AlMe3 adsorbed on bare Ag(111) (coverage 0.87 per nm², intact) was studied in r²SCAN+rVV10, where its shortest Al-Ag bond length between adsorbate and surface equals 2.92 Å, its largest Δr(Al–C) upon adsorption equals 0.036 Å and its largest Δr(C–H) upon adsorption equals 0.011 Å.